DFT results

Formula  Symmetry  Case  Theory  Minimum Ga–Ga separation [Å]
Pt8GaCu7  C2/m  mid pair  DFT (r2SCAN)  4.473
Mg4Ag4Zn7Ga  C2  far pair  DFT (r2SCAN)  4.886
Sc3Hf9Al22Ga2  P1  close dopant pair  DFT (r2SCAN)  2.650
ordered PdAl0.875Ga0.125  Cmmm  mid pair  DFT (r2SCAN)  4.316